formula & symmetry & case & method & remark & E$_{f}$ [eV per atom] \\
\hline
carbon dioxide & Pnma, no. 62 & input geometry: Pna21, No. 33 & SCAN & doubtful: it includes the strain energy of another functional's geometry & -1.35 \\